Within Stillinger-Weber (force field), S1 Te2 Zn3 (#119) is found to have a Hill-averaged shear modulus GH of 29.20 GPa, a Hill-averaged Young's modulus of 77.73 GPa, a stiffness matrix element C11 of 134.0 GPa, a stiffness matrix element C12 of 51.34 GPa, a stiffness matrix element C13 of 58.50 GPa and a stiffness matrix element C33 of 92.90 GPa.